formula  space group  method  remark  adsorption energy of H less that of OH by RPBE [eV]
CaIn2Bi  P4/mmm, tetragonal  RPBE  relaxed again to a volume 10% larger than its try's  0.86
Sm2Cu2Tl  Cmmm, orthorhombic  RPBE  +0.95 eV on another face  1.35